Calculated properties

crystal & space group & system & functional & remark & result \\
\hline
MoNb2TiSi8 & C222 & - & SCAN & doubtful: it includes the strain energy of another functional's geometry & formation energy from the elements -0.46 eV/atom \\
HfTiMo2Si4 & Pm & neutral Hf-on-Ti antisite, 32-atom cell & PBEsol & doubtful: the cells may differ in a second way, such as a distortion that only some of them made, so their differences needn't come from the stated change & electronic density of states near the Fermi level (within about 0.4 eV) 0.575 states/eV per atom \\
NbSe2Br2 & P-1 & - & PBEsol & - & calculated minimum direct band gap 0.890 eV \\
MoP & P-6m2 & (11-20) surface, 8.0 Å film & PW91 & doubtful: it includes the strain energy of another functional's geometry & surface formation energy 2.40 J/m^2 \\
Cd2AsPSe6 & R3 & 2D sheet, 1 layer & HSE06@PBE & - & calculated energy gap 1.90 eV \\
Ni2PdPtGe4 & Pm & - & PET-OMat-S (machine-learned potential) & - & atomic volume 15.2 A^3/atom \\
In2BAs3 & Imm2 & (1 0 0) facet, 3.9 Å film & PW91 & - & surface formation energy 0.33 J/m^2 \\
RuVO4 & P21/c & (0 1 0) facet, 9.5 Å film & PBE & doubtful: it includes the strain energy of another functional's geometry & surface formation energy 0.76 J/m^2 \\